Calculated properties

With optB88-vdW//rev-vdW-DF2, we obtain for MoH2Cp2 adsorbed on Mo(110) precovered with 1.7 (Cp) per nm² (1.75 nm² of surface per periodic cell) (remark: the same calculation in rev-vdW-DF2 missed its lab check on clean surfaces; an adsorbate's ring lies on the surface, and has nearly left its metal; an adsorbed state may be short-lived; it may split as it lands) a ΔE$_{ads}$ relative to the clean surface (positive = weaker adsorption) of 0.42 eV.

With optB88-vdW//rev-vdW-DF2, we obtain for NH$_3$* on Ru(10$\bar{1}$5) at an acac precoverage of 1.8 nm⁻² (1.69 nm² cell, acac: acetylacetonate) (remark: the same calculation in rev-vdW-DF2 missed its lab check on clean surfaces; the clean surface's cell may differ in width) a ΔE$_{ads}$ relative to the clean surface (positive = weaker adsorption) of -0.26 eV.